First-principles data

monoclinic CuPtOCl2 (C2/c), with the lattice vectors of PdPtOCl2 by r2SCAN (remark: doubtful: a missing or small moment may come from starting with too little spin, or none) → density of states within about 0.2 eV of the Fermi level 0.577 states/eV per atom
rhombohedral Co5Cu3 (R-3m), ε_biax = +0.75% in the (0001) plane by PBEsol → density of states within about 0.2 eV of the Fermi level 1.055 states/eV per atom, spin polarisation near the Fermi level -71.07 %, largest spin moment on one atom 1.717 μB, energy relative to the unstrained cell 1.056 meV/atom, mean in-plane stress, positive in tension 3.314 GPa